formula  space group  theory  unit cell dimension a [Å]  lattice parameter c [Å]  density ρ [g/cc]  nearest-neighbor distance averaged over all atoms [Å]
trigonal Cs2I6U  P-3m1  GGA-PBEsol  8.240  6.829  5.232  3.212